amorphous SiO2 surface bearing 4.1 OH groups per nm², reaction Ru(tmm)(CO)3 → Ru(tmm)(CO)2* + CO (Ru(tmm)(CO)3 = tricarbonyl(trimethylenemethane)ruthenium) at a full inhibitor layer of trimethoxy(phenyl)silane (bound by SiPh(OMe)3 + H* → SiC8H11O2* + CH4O; 2.1 per nm²), surface cell area 1.45 nm²
functional: r²SCAN+rVV10
remark: not checked against measurements; one patch of a glass that a learned potential made; the slab has a lower form
transition-state energy (relative to the separated reactants): 1.76 eV
activation barrier (from the adsorbed state): 2.44 eV
shift of the transition-state energy by the inhibitor (inhibited less uninhibited surface, each at its best site): 0.73 eV
reaction energy (from the separated reactants to the adsorbed products): 1.43 eV
reaction energy (from the separated reactants to the separated products): 1.62 eV

bare tungsten(110), reaction [C6H5N]H* + Mo(NtBu)2(NMe2)2 → [C6H5N]Mo(NtBu)2(NMe2)* + HNMe2 (Mo(NtBu)2(NMe2)2 = bis(tert-butylimido)bis(dimethylamido)molybdenum) at a full inhibitor layer of aniline (bound by aniline → C6H6N* + ½ H2; 2.0 per nm²), surface cell area 1.48 nm²
functional: r²SCAN+rVV10
remark: not checked against measurements; from a constrained structure, not a true saddle
transition-state energy (relative to the separated reactants): -0.68 eV
activation barrier (from the adsorbed state): 0.47 eV